Simulation summary

| Formula | System | Functional | Remark | Result |
|---|---|---|---|---|
| amorphous In-Ga-Zn oxide (In:Ga:Zn = 3:1:1) | In atom (bonded to 7 O; to 6 O without the defect; 3.92 Å from the defect) at an O vacancy holding two H (charge +2; as one H on metal and a hydroxyl; the missing O was bonded to 1 In and 2 Ga; nearest metals Ga at 1.9 Å, Ga at 2.2 Å, In at 2.8 Å, In at 3.4 Å and In at 3.5 Å) | r2SCAN meta-GGA | such values missed their lab check, which had only other elements; a learned potential made the glass | C_Q (e²qQ/h) of ¹¹⁵In -236 MHz; quadrupolar asymmetry parameter ηQ 0.53 |
| amorphous In-Zn-O with In:Zn = 5:1 | In atom (bonded to 6 O; 3.67 Å from the defect) at an O vacancy (charge +2; the missing O was bonded to 1 In and 2 Zn; nearest metals Zn at 2.0 Å, Zn at 2.1 Å, In at 2.3 Å, Zn at 3.2 Å and In at 3.6 Å) | LAK on r²SCAN geometries | such values missed their lab check, which had only other elements; a learned potential made the glass | C_Q (e²qQ/h) of ¹¹⁵In 212 MHz |
| amorphous In-Ga oxide (In:Ga = 2:1) | In atom (bonded to 5 O at 2.09 to 2.21 Å), defect-free, quenched sample 3 | r²SCAN with semicore states | such values missed their lab check, which had only other elements; a learned potential made the glass | C_Q (e²qQ/h) of ¹¹⁵In 231 MHz |
| amorphous In2O3 | In atom (neighbours O at 2.09, 2.13, 2.13, 2.16, 2.41 and 2.62 Å; nearest metal In at 3.06 Å; 2.49 Å from the defect) at an O vacancy (charge +2; the missing O was bonded to 4 In; nearest metals In at 2.3 Å, In at 2.5 Å, In at 2.5 Å, In at 2.7 Å and In at 3.7 Å) | LAK on r²SCAN geometries | such values missed their lab check, which had only other elements; a learned potential made the glass | C_Q (e²qQ/h) of ¹¹⁵In -172 MHz; quadrupolar asymmetry parameter ηQ 0.24 |
| amorphous indium gallium zinc oxide with an atomic ratio of In:Ga:Zn = 1:4:1 | In atom (bonded to 5 O at 2.03 to 2.18 Å), quenched, defect-free, sample ID 6 | LAK on r²SCAN geometries | such values missed their lab check, which had only other elements; a learned potential made the glass | C_Q (e²qQ/h) of ¹¹⁵In 131 MHz |
| amorphous In-Ga oxide (In:Ga = 1:1) | In atom (with a share of the trapped electrons; neighbours O at 2.12, 2.15, 2.21 and 2.33 Å; nearest metal Ga at 2.63 Å; 1.85 Å from the defect) at an O vacancy (charge 0; the missing O was bonded to 1 In and 2 Ga; nearest metals Ga at 1.4 Å, In at 1.9 Å, Ga at 2.2 Å, In at 3.6 Å and Ga at 3.7 Å) | r2SCAN meta-GGA | such values missed their lab check, which had only other elements; a learned potential made the glass; the sign means little, as η is near 1 | C_Q (e²qQ/h) of ¹¹⁵In 299 MHz; quadrupolar asymmetry parameter ηQ 0.97 |
| amorphous indium gallium zinc oxide with an atomic ratio of In:Ga:Zn = 10:1:1 | In atom (bonded to 5 O; 3.06 Å from the defect) at an O vacancy (charge +2; the missing O was bonded to 4 In; nearest metals In at 2.3 Å, In at 2.5 Å, In at 2.5 Å, In at 3.1 Å and In at 3.6 Å) | HSE06 on r²SCAN geometries | such values missed their lab check, which had only other elements; a learned potential made the glass | C_Q (e²qQ/h) of ¹¹⁵In -351 MHz |
| amorphous In-Zn oxide (In:Zn = 1:2) | In atom (bonded to 5 O at 2.07 to 2.17 Å), defect-free, quenched sample 3 | LAK on r²SCAN geometries | such values missed their lab check, which had only other elements; a learned potential made the glass | C_Q (e²qQ/h) of ¹¹⁵In 120 MHz |
| amorphous indium gallium zinc oxide with an atomic ratio of In:Ga:Zn = 2:3:1 | In atom (with a share of the trapped electrons; neighbours O at 2.18, 2.20, 2.28, 2.45 and 2.45 Å; nearest metal Ga at 2.65 Å; 4.14 Å from the defect) at interstitial H (charge -1; as a hydroxyl; nearest metals Ga at 2.4 Å, Zn at 2.6 Å, In at 2.8 Å, Ga at 3.0 Å and Ga at 3.1 Å) | HSE06 on r²SCAN geometries | such values missed their lab check, which had only other elements; a learned potential made the glass; metals trap two of the electrons, and in HSE06 such forms are almost never as stable as charge +1; includes a lasting rearrangement of the glass | C_Q (e²qQ/h) of ¹¹⁵In -375 MHz; quadrupolar asymmetry parameter ηQ 0.38 |
| amorphous In-Zn-O with In:Zn = 1:1 | In atom (bonded to 5 O; 3.35 Å from the defect) at an O vacancy (charge +2; the missing O was bonded to 1 In and 2 Zn; nearest metals Zn at 2.1 Å, Zn at 2.1 Å, In at 2.5 Å, In at 3.4 Å and Zn at 3.5 Å) | HSE06 on r²SCAN geometries | such values missed their lab check, which had only other elements; a learned potential made the glass | C_Q (e²qQ/h) of ¹¹⁵In -133 MHz |
| amorphous indium gallium zinc oxide with an atomic ratio of In:Ga:Zn = 4:1:1 | In atom (bonded to 6 O; 3.75 Å from the defect) at an O vacancy (charge 0; the missing O was bonded to 3 In and 2 Zn; nearest metals In at 1.5 Å, In at 2.3 Å, In at 2.4 Å, Zn at 2.4 Å and Zn at 2.5 Å) | r2SCAN meta-GGA | such values missed their lab check, which had only other elements; a learned potential made the glass | C_Q (e²qQ/h) of ¹¹⁵In 138 MHz; quadrupolar asymmetry parameter ηQ 0.82 |
| amorphous indium gallium zinc oxide with an atomic ratio of In:Ga:Zn = 3:2:1 | In atom (bonded to 6 O at 2.15 to 2.37 Å), quenched, defect-free, sample ID 7 | LAK on r²SCAN geometries | such values missed their lab check, which had only other elements; a learned potential made the glass | C_Q (e²qQ/h) of ¹¹⁵In -67 MHz |
| a-InGaZnO₄ at a low density of 5.53 g/cm³ | In atom (bonded to 6 O; to 5 O without the defect; 2.77 Å from the defect) at interstitial H (charge +1; as a hydroxyl; nearest metals In at 2.7 Å, In at 2.8 Å, In at 3.0 Å, Ga at 3.2 Å and Ga at 3.3 Å) | HSE06 on r²SCAN geometries | such values missed their lab check, which had only other elements; a learned potential made the glass; includes a lasting rearrangement of the glass | C_Q (e²qQ/h) of ¹¹⁵In -204 MHz |
| amorphous In-Ga oxide (In:Ga = 3:1) | In atom (bonded to 6 O; to 5 O without the defect; 3.78 Å from the defect) at an O vacancy holding two H (charge +2; as one H on metal and a hydroxyl; the missing O was bonded to 3 In and 1 Ga; nearest metals Ga at 2.0 Å, In at 2.1 Å, In at 2.2 Å, In at 2.4 Å and In at 3.6 Å) | HSE06 on r²SCAN geometries | such values missed their lab check, which had only other elements; a learned potential made the glass; the sign means little, as η is near 1 | C_Q (e²qQ/h) of ¹¹⁵In -140 MHz |
| amorphous In-Zn-O with In:Zn = 2:1 | In atom (bonded to 7 O; 3.89 Å from the defect) at interstitial H (charge -1; as H on metal; nearest metals In at 1.8 Å, Zn at 2.2 Å, Zn at 2.5 Å, In at 2.7 Å and In at 3.0 Å) | r2SCAN meta-GGA | such values missed their lab check, which had only other elements; a learned potential made the glass; usually not the lowest form at this charge; includes a lasting rearrangement of the glass | C_Q (e²qQ/h) of ¹¹⁵In -88 MHz; quadrupolar asymmetry parameter ηQ 0.87 |
| amorphous In-Ga-O with In:Ga = 1:2 | In atom (bonded to 5 O and 1 H; to 5 O without the defect; 1.91 Å from the defect) at interstitial H (charge -1; as H on metal; nearest metals Ga at 1.7 Å, In at 1.9 Å, Ga at 3.1 Å, Ga at 3.2 Å and In at 3.2 Å) | LAK on r²SCAN geometries | such values missed their lab check, which had only other elements; a learned potential made the glass; usually not the lowest form at this charge; includes a lasting rearrangement of the glass | C_Q (e²qQ/h) of ¹¹⁵In 132 MHz |
| amorphous indium gallium zinc oxide with an atomic ratio of In:Ga:Zn = 1:3:2 | In atom (bonded to 5 O; 3.88 Å from the defect) at interstitial H (charge +1; as a hydroxyl; nearest metals Zn at 2.3 Å, In at 2.6 Å, Ga at 2.8 Å, Zn at 2.9 Å and Ga at 2.9 Å) | HSE06 on r²SCAN geometries | such values missed their lab check, which had only other elements; a learned potential made the glass; includes a lasting rearrangement of the glass; the sign means little, as η is near 1 | C_Q (e²qQ/h) of ¹¹⁵In -206 MHz |
| amorphous indium gallium zinc oxide with an atomic ratio of In:Ga:Zn = 2:1:3 | In atom (bonded to 6 O; 2.50 Å from the defect) at interstitial H (charge -1; as a hydroxyl; nearest metals In at 2.5 Å, In at 2.5 Å, Zn at 2.9 Å, In at 2.9 Å and Zn at 3.0 Å) | r2SCAN meta-GGA | such values missed their lab check, which had only other elements; a learned potential made the glass; metals trap two of the electrons, and in HSE06 such forms are almost never as stable as charge +1; includes a lasting rearrangement of the glass | C_Q (e²qQ/h) of ¹¹⁵In 154 MHz; quadrupolar asymmetry parameter ηQ 0.56 |
| amorphous In-Ga-O with In:Ga = 1:5 | In atom (bonded to 5 O; 2.50 Å from the defect) at an O vacancy (charge +2; the missing O was bonded to 2 In and 2 Ga; nearest metals Ga at 1.7 Å, Ga at 2.2 Å, In at 2.5 Å, In at 2.9 Å and Ga at 3.1 Å) | HSE06 on r²SCAN geometries | such values missed their lab check, which had only other elements; a learned potential made the glass; includes a lasting rearrangement of the glass | C_Q (e²qQ/h) of ¹¹⁵In 190 MHz |
| amorphous In-Zn-O with In:Zn = 1:5 | In atom (bonded to 4 O and 1 H; to 4 O without the defect; 1.90 Å from the defect) at interstitial H (charge -1; as H on metal; nearest metals Zn at 1.7 Å, In at 1.9 Å, In at 2.8 Å, Zn at 2.8 Å and Zn at 2.9 Å) | HSE06 on r²SCAN geometries | such values missed their lab check, which had only other elements; a learned potential made the glass; usually not the lowest form at this charge | C_Q (e²qQ/h) of ¹¹⁵In 182 MHz |
| amorphous indium gallium zinc oxide with an atomic ratio of In:Ga:Zn = 1:2:1 | In atom (bonded to 6 O; 3.00 Å from the defect) at interstitial H (charge +1; as a hydroxyl; nearest metals Ga at 2.5 Å, Ga at 2.5 Å, Zn at 2.9 Å, In at 3.0 Å and In at 3.9 Å) | LAK on r²SCAN geometries | such values missed their lab check, which had only other elements; a learned potential made the glass | C_Q (e²qQ/h) of ¹¹⁵In 215 MHz |